Formula & Symmetry & Case & Functional & Remark & Result \\
\hline
RuSi & Pm-3m & F trapped at a vacancy of Si, F next to 8 Ru and 6 Si & PBEsol on rescaled r²SCAN geometries & not checked against measurements & interstitial F–vacancy binding energy without zero-point correction (positive = attractive) 3.11 eV; zero-point-corrected vacancy binding energy E$_{bind}$ of interstitial F (ZPE from r2SCAN, positive when binding is favorable) 3.15 eV \\
Ru$_2$Al$_3$ intermetallic & I4/mmm, tetragonal & F bound to the Al vacancy, most stable of the nonequivalent Al vacancy sites, F with 4 Al and 1 Ru neighbors & r²SCAN+rVV10 on rescaled r²SCAN geometries & not checked against measurements & interstitial F–vacancy binding energy without zero-point correction (positive = attractive) 1.79 eV; zero-point-corrected vacancy binding energy E$_{bind}$ of interstitial F (ZPE from r2SCAN, positive when binding is favorable) 1.81 eV \\
OsAl intermetallic & Pm$\bar{3}$m, cubic & F bound to the Os vacancy, fluorine with 2 Al in its first coordination shell & DFT-r2SCAN & not checked against measurements & interstitial F–vacancy binding energy without zero-point correction (positive = attractive) 3.21 eV; binding energy E$_b$ between the vacancy and the F interstitial (zero-point vibrations included, positive if binding is favourable) 3.24 eV \\
Mo$_3$Al intermetallic & Pm$\bar{3}$n, cubic & F bound to the Mo vacancy, F with 1 Al and 2 Mo neighbors & PBEsol on rescaled r²SCAN geometries & not checked against measurements & interstitial F–vacancy binding energy without zero-point correction (positive = attractive) 3.20 eV; zero-point-corrected vacancy binding energy E$_{bind}$ of interstitial F (ZPE from r2SCAN, positive when binding is favorable) 3.24 eV \\
nickel monoaluminide & Pm$\bar{3}$m, cubic & F bound to the Al vacancy, 2-fold Al-coordinated F, one Ni atom transferred from the Ni to the Al sublattice & DFT-r2SCAN & not checked against measurements; the lone vacancy reconstructs, with one Ni atom moved from its own site to a site of Al & interstitial F–vacancy binding energy without zero-point correction (positive = attractive) 1.97 eV; binding energy E$_b$ between the vacancy and the F interstitial (zero-point vibrations included, positive if binding is favourable) 1.99 eV \\
ScAl intermetallic & Pm$\bar{3}$m, cubic & F bound to the Sc vacancy, F with 2 Al and 3 Sc neighbors & PBEsol on rescaled r²SCAN geometries & not checked against measurements & interstitial F–vacancy binding energy without zero-point correction (positive = attractive) 0.31 eV; zero-point-corrected vacancy binding energy E$_{bind}$ of interstitial F (ZPE from r2SCAN, positive when binding is favorable) 0.30 eV \\
titanium disilicide & Cmcm, orthorhombic & F bound to the Ti vacancy, F coordinated to 1 Si, host Si in off-lattice positions & r²SCAN+rVV10 on rescaled r²SCAN geometries & not checked against measurements & interstitial F–vacancy binding energy without zero-point correction (positive = attractive) 1.82 eV; zero-point-corrected vacancy binding energy E$_{bind}$ of interstitial F (ZPE from r2SCAN, positive when binding is favorable) 1.83 eV \\
purple gold & Fm$\bar{3}$m, cubic & F bound to the Al vacancy, fluorine with 1 Al in its first coordination shell & r²SCAN+rVV10 on rescaled r²SCAN geometries & not checked against measurements; it has a very soft mode at the vacancy, so its vibrations are rough & zero-point-corrected vacancy binding energy E$_{bind}$ of interstitial F (ZPE from r2SCAN, positive when binding is favorable) 0.86 eV \\
niobium trialuminide & I4/mmm, tetragonal & F bound to the Nb vacancy, fluorine with 2 Al in its first coordination shell & r²SCAN+rVV10 on rescaled r²SCAN geometries & not checked against measurements & interstitial F–vacancy binding energy without zero-point correction (positive = attractive) 2.40 eV; zero-point-corrected vacancy binding energy E$_{bind}$ of interstitial F (ZPE from r2SCAN, positive when binding is favorable) 2.42 eV \\
nickel monosilicide & Pnma, orthorhombic & F bound to the Si vacancy, fluorine with 3 Ni in its first coordination shell & DFT-r2SCAN & not checked against measurements & interstitial F–vacancy binding energy without zero-point correction (positive = attractive) 2.44 eV; binding energy E$_b$ between the vacancy and the F interstitial (zero-point vibrations included, positive if binding is favourable) 2.46 eV \\
Ta2N & P-31m & F trapped at a vacancy of Ta, F next to 3 Ta and 3 N & DFT-r2SCAN & not checked against measurements & interstitial F–vacancy binding energy without zero-point correction (positive = attractive) 2.51 eV; binding energy E$_b$ between the vacancy and the F interstitial (zero-point vibrations included, positive if binding is favourable) 2.54 eV \\
TaC & Fm-3m & F trapped at a vacancy of Ta, F next to 5 Ta and 7 C, host C displaced off the lattice sites & RPBE on rescaled r²SCAN geometries & not checked against measurements & interstitial F–vacancy binding energy without zero-point correction (positive = attractive) 3.03 eV; zero-point-corrected vacancy binding energy E$_{bind}$ of interstitial F (ZPE from r2SCAN, positive when binding is favorable) 3.05 eV \\
Ni2Si & Pnma & F trapped at a vacancy of Ni, the lowest of the inequivalent Ni sites, F next to 1 Si & PBEsol on rescaled r²SCAN geometries & not checked against measurements & interstitial F–vacancy binding energy without zero-point correction (positive = attractive) 2.07 eV; zero-point-corrected vacancy binding energy E$_{bind}$ of interstitial F (ZPE from r2SCAN, positive when binding is favorable) 2.08 eV \\
titanium mononitride & Fm$\bar{3}$m, cubic & F bound to the N vacancy, F with 6 Ti and 12 N neighbors & r²SCAN+rVV10 on rescaled r²SCAN geometries & not checked against measurements & interstitial F–vacancy binding energy without zero-point correction (positive = attractive) 5.72 eV; zero-point-corrected vacancy binding energy E$_{bind}$ of interstitial F (ZPE from r2SCAN, positive when binding is favorable) 5.78 eV \\
TiSi & Pnma & F trapped at a vacancy of Si, F next to 3 Ti & PBEsol on rescaled r²SCAN geometries & not checked against measurements & interstitial F–vacancy binding energy without zero-point correction (positive = attractive) 3.42 eV; zero-point-corrected vacancy binding energy E$_{bind}$ of interstitial F (ZPE from r2SCAN, positive when binding is favorable) 3.44 eV \\
hafnium mononitride & Fm$\bar{3}$m, cubic & F bound to the Hf vacancy, F with 3 Hf and 4 N neighbors & r²SCAN+rVV10 on rescaled r²SCAN geometries & not checked against measurements & interstitial F–vacancy binding energy without zero-point correction (positive = attractive) 1.56 eV; zero-point-corrected vacancy binding energy E$_{bind}$ of interstitial F (ZPE from r2SCAN, positive when binding is favorable) 1.59 eV \\
titanium aluminum nitride TiAlN$_2$ & I4$_1$/amd, tetragonal & F bound to the N vacancy, F with 3 Al and 3 Ti neighbors & RPBE on rescaled r²SCAN geometries & not checked against measurements & interstitial F–vacancy binding energy without zero-point correction (positive = attractive) 5.20 eV; zero-point-corrected vacancy binding energy E$_{bind}$ of interstitial F (ZPE from r2SCAN, positive when binding is favorable) 5.22 eV \\
Al3Sc & Pm-3m & F trapped at a vacancy of Al, F next to 1 Al and 2 Sc & r²SCAN+rVV10 on rescaled r²SCAN geometries & not checked against measurements & interstitial F–vacancy binding energy without zero-point correction (positive = attractive) 1.22 eV; zero-point-corrected vacancy binding energy E$_{bind}$ of interstitial F (ZPE from r2SCAN, positive when binding is favorable) 1.23 eV \\
copper dialuminide & I4/mcm, tetragonal & F bound to the Al vacancy, fluorine with 2 Al in its first coordination shell & PBEsol on rescaled r²SCAN geometries & not checked against measurements & interstitial F–vacancy binding energy without zero-point correction (positive = attractive) 0.62 eV; zero-point-corrected vacancy binding energy E$_{bind}$ of interstitial F (ZPE from r2SCAN, positive when binding is favorable) 0.63 eV \\